r²SCAN gives BaSr3Mg4Bi4S2 in Amm2 a hole mass (harmonic mean over directions) of 0.370 m_e.

r²SCAN+D3(BJ) predicts that 4H-SnS2 (at 2 GPa) has an onset of strong absorption (10 per μm) of 2.591 eV, a reflectance at 589 nm of 27.14 %, a refractive index at 589 nm of 3.174, an extinction coefficient at 589 nm of 0.035, a refractive index at 193 nm of 2.482 and an extinction coefficient at 193 nm of 2.455. In the lab, SnS2 (P-3m1) at ambient pressure shows a refractive index of 2.16 (along c).

rVV10 predicts that C5F3BrOS in P21/c (remark: doubtful: it relaxed to a cell whose proportions differ from the given one's by over 8%) has a volume of 15.6 Å³ per atom.

HSE06 predicts that CaAg2PbSSe3 in P1 (at 1 GPa) has a density of states within about 0.2 eV of the Fermi level of 0.350 states/eV per atom.

PBEsol+DMFT gives Mn2Cu3Ge in P63/mmc (remark: not the ground state) a calculated band gap of 0.00 eV.

r²SCAN gives CaLaGeSn in Amm2 a density of states within about 0.2 eV of the Fermi level of 0.626 states/eV per atom, a mean Fermi velocity of 3.204 10⁵ m/s, a shear modulus (Hill average) of 34.00 GPa, a Young's modulus (Hill average) of 84.62 GPa, a Poisson's ratio (Hill average) of 0.244 and a longitudinal speed of sound in a polycrystal of 4.327 km/s.

HSE06 predicts that ZrMn6Ge6 in P6/mmm (parallel spin configuration) has a net magnetic moment of 1.75 μB per atom.

PET-OMat-S+D3(BJ) (machine-learned potential) predicts that CuC4N6 in P42/mnm (in the MnC4N6 lattice) has an elastic constant C44 of 8.38 GPa and a Poisson's ratio (Hill average) of 0.251.

GGA-PBEsol gives Pb6SSeTe4 in Cm a calculated smallest direct gap of 0.378 eV.

GGA-PBEsol gives Y4Sb3S in Pmm2 (+1% biaxial strain in the (100) plane) a volume of 27.8 Å³ per atom.

rev-vdW-DF2 gives PdTeO3 in P21/m (+1% equibiaxial strain in (001)) a volume of 15.2 Å³ per atom.

optPBE-vdW gives C4HAs5 in P21/c a mean electron effective mass of 1.10 electron masses.

TM predicts that Ni5Co2SiGe3 in P3m1 (remark: doubtful: it includes the strain energy of another functional's geometry) has a formation energy of -0.32 eV per atom.

PET-OMat-S (machine-learned potential) predicts that Ga3AlBN5 in R3m has a formation energy of -0.62 eV per atom.

HSE06 gives Mg2Sc6O in Fm-3m (at 3 GPa) a calculated band gap of 0.00 eV.

r²SCAN predicts that Cd3Zn2Te4Se in Cm (at 1.5 GPa) has a mean electron effective mass of 0.10 electron masses.